DFT results

AcHIBr (space group R3m) by r2SCAN+rVV10 -> I-site Vzz 6.27 ×10²¹ V/m², EFG asymmetry (I) 0.00, I NQCC (absolute value) 104 MHz, maximum iodine nuclear quadrupole resonance (NQR) frequency 31.3 MHz, Br-site Vzz 1.05 ×10²¹ V/m², EFG asymmetry (Br) 0.00
K2NiTiSe4 (space group C2/c) by r2SCAN+rVV10 -> E above hull 38 meV per atom, E_coh 3.95 eV/atom, mass per unit volume 3.68 g/cm³
C5H18Cl3N5O3RuS (space group P21) by r2SCAN+rVV10 shifted to the HSE06 gap -> direct-transition absorption onset at α = 1 × 10⁴ cm⁻¹ 4.11 eV, theoretical excess of the optical onset over the energy gap 0.70 eV, direct-transition absorption onset at α = 10 × 10⁴ cm⁻¹ 4.50 eV, direct absorption coefficient at 589 nm 0.00 per μm, η_max of an ideal 0.5 μm thick solar cell (direct transitions only) 0.2 %
Y6Sc2Zn (space group P42/mnm) by r2SCAN meta-GGA -> ρλ figure of merit along the worst transport axis 51.2 ×10⁻¹⁶ Ω m²